First-principles data

When a (110)-oriented surface of CsK<sub>2</sub>Sb (potassium cesium antimonide) in Fm-3m, cubic (9.1 Å film) is calculated with HSEsol, the electron affinity is 2.26 eV. As measured, CsK2Sb (Fm-3m) has an electron affinity of 1.1 eV.
We ran LDA on a (100)-oriented surface of Al<sub>2</sub>As<sub>5</sub>Ga<sub>3</sub> in I-4m2, tetragonal (4.0 Å film) and found that its electron affinity is 3.77 eV.
When a two-dimensional structure of SnSe<sub>2</sub> (tin(IV) selenide) in R-3m, rhombohedral (2 layers) is calculated with HSE06+D3, the electron affinity is 5.19 eV. When SnSe2 (P-3m1) is measured, the electron affinity is 5.18 eV (n-type).
We ran HSEsol+SOC on a two-dimensional structure of S<sub>3</sub>Se<sub>5</sub>Sn<sub>3</sub>Ti in Pm, monoclinic (2 layers) (remark: doubtful) and found that its electron affinity is 5.89 eV.
When a (11-20)-oriented surface of O<sub>6</sub>Pb<sub>3</sub>Sn in R-3, rhombohedral (8.9 Å film) is calculated with HSE06 (remark: doubtful: the cells may differ in a second way, such as a distortion that only some of them made, so their differences needn't come from the stated change), the electron affinity is 3.97 eV.
We ran PBEsol on a (001)-oriented surface of CuSbS<sub>2</sub> (copper antimony disulfide) in C2/c, monoclinic (5.3 Å film) and found that its electron affinity is 4.46 eV. Experiment gives CuSbS2 (phase not stated) an electron affinity of 3.43 eV (measured ionisation energy minus 300 K indirect gap, XPS and optical absorption).
We ran HSE12 on a (010)-oriented surface of CdMgS<sub>2</sub> in Pna2<sub>1</sub>, orthorhombic (4.1 Å film) and found that its electron affinity is 3.04 eV.
We ran r2SCAN+D3(BJ)-ATM on a two-dimensional structure of F<sub>2</sub>O<sub>6</sub>P<sub>2</sub>Zr in P-3m1, trigonal (1 layer) and found that its electron affinity is 3.41 eV.
We ran HSE12 on a (11-20)-oriented surface of Al<sub>2</sub>InP<sub>2</sub>Sb in P3m1, trigonal (4.1 Å film) (remark: doubtful: this k-mesh is coarse for a metal) and found that its electron affinity is 3.40 eV.
When the (001) surface of CuWO4 in P21/c (7.9 Å film) is calculated with N12 (remark: not the ground state), the electron affinity is 6.63 eV.
We ran r2SCAN+rVV10 on a two-dimensional structure of Br<sub>6</sub>Ca<sub>2</sub>Mn in C2/m, monoclinic (1 layer) and found that its electron affinity is 3.66 eV.
When a (110)-oriented surface of Cl<sub>6</sub>Fr<sub>2</sub>Ni in Fm-3m, cubic (10.9 Å film) is calculated with HSE06, the electron affinity is 5.55 eV.